Calculated properties

GaAlO<sub>3</sub> [R32] by DFT-HSE06 → net magnetization 0.0 μ_B/atom
In<sub>3</sub>GaTe<sub>4</sub> [P6<sub>3</sub>/mmc] by r2SCAN+rVV10 → net magnetization 0.0 μ_B/atom
Sn<sub>4</sub>Se<sub>3</sub>S<sub>5</sub> [R3m] by DFT-r2SCAN → net magnetization 0.0 μ_B/atom
Rb<sub>4</sub>LiSc<sub>2</sub>CuP<sub>4</sub> [I222] by r2SCAN+rVV10 → net magnetization 0.0 μ_B/atom
CaAl2SiN4 [P21] by DFT-r2SCAN → net magnetization 0.0 μ_B/atom
ZrBi [P6<sub>3</sub>/mmc] by r2SCAN+rVV10 → net magnetization 0.0 μ_B/atom
Fe3Si [I4/mmm] by DFT-r2SCAN → net magnetization 1.8 μ_B/atom [measured: Fe3Si (D0_3, Fm-3m): saturation moment per atom = 1.27 μB (6.5 K, bulk, prepared at 800 C)]
ThCo<sub>2</sub>Be<sub>3</sub>Al<sub>6</sub> [P6/mmm] by DFT-r2SCAN → net magnetization 0.0 μ_B/atom